DFT results

[DFT-r2SCAN] MgSrO₂ (space group Pnma): density = 4.33 g/cm³, energy above competing phases = 104 meV/atom, cohesive energy = 5.17 eV/atom
[DD-r2SCANH with spin-orbit coupling] W₂CuYO₈ (space group P2/c): calculated band gap = 2.25 eV
[DFT-r2SCAN] Y₂CuGeBi (space group P6₃/mmc): bulk modulus = 78 GPa
[DFT-r2SCAN] Sc2Fe3Si (space group P63/mmc), (20-23) surface: surface energy = 2.10 J/m²
[G0W0@r2SCAN] Sn₂Bi₂S₅ (space group Pnma): calculated band gap by G0W0 = 1.39 eV
[DFT-HSE06] K₃NbO₈ (space group I4̄2m): calculated least direct gap = 4.78 eV, calculated band gap with spin-orbit coupling = 4.64 eV, density = 3.01 g/cm³, energy above competing phases = 98 meV/atom
[the study of doping limits (r2SCAN, against HSE06's band edges)] W₂LaLiO₈ (space group P1̄): n-type doping limit below the conduction-band bottom = 0.63 eV, p-type doping limit above the valence-band top = 2.17 eV
[the study of doping limits (r2SCAN, against HSE06's band edges)] InHgCuTe₃ (space group C222₁): p-type doping limit above the valence-band top = 0.02 eV, n-type doping limit below the conduction-band bottom = 0.006 eV
[DFT-r2SCAN] OsSn₈Ga₇F₄₀ (space group P1̄) (remark: the magnetic order is undecided): largest atomic moment = 0.55 μB, magnetisation = 0.01 T, lead of parallel spins over the best other order = 0.0 meV per magnetic atom
[DFT-r2SCAN] La3Au3Bi4 (space group I-43d): net moment = 0.00 μB per atom
[r2SCAN, averaged at 300 K, over all directions] cubic SnBaO₃ (space group Pm3̄m): mean hole mass = 1.94 mₑ
[the RPA on parting layers (on PBEsol's orbitals, with r2SCAN+rVV10's spacing and relaxation)] alpha-NaOH (space group Cmcm): exfoliation energy by the RPA = 6.5 meV/Å²
[DFT-r2SCAN] MgAg₂₆F₂₇(110) (space group Fm3̄m): work function = 5.02 eV
[DFT-r2SCAN] RuBi₃₁O₃₂Se₁₆ (space group P4mm): largest atomic moment = 3.09 μB, magnetisation = 0.00 T, lead of parallel spins over the best other order = -6 meV per magnetic atom
[DFT-r2SCAN] Ir₂ZrSi₂ (space group I4/mmm): shear modulus = 114 GPa, Young's modulus = 293 GPa
[DFT (LDA)] Ni₂Hf₃Si₃(001) (space group Cmcm), no spin: surface energy = 2.51 J/m²